Calculated properties

| Compound | Symmetry | Method | Least direct gap within one spin by G0W0 from HSE06 [eV] | Splitting of the conduction edge between the spins by G0W0 from HSE06 [eV] | Band gap by G0W0 from HSE06 [eV] | Splitting of the valence edge between the spins by G0W0 from HSE06 [eV] |
|---|---|---|---|---|---|---|
| O<sub>8</sub>Ti<sub>3</sub>V | #21 | G0W0@HSE06 | 2.94 | 0.16 | 2.58 | 1.46 |
| BaNi<sub>4</sub>O<sub>8</sub> | #166 | G0W0@HSE06 | 2.02 | 0.00 | 2.02 | 0.00 |
| CuAl2O4 | I41/amd | G0W0@HSE06 | 4.64 | 0.00 | 4.54 | 0.00 |
| Cu2ZnMnIn2O6 | Pm | G0W0@HSE06 | 1.93 | 0.00 | 1.77 | 0.00 |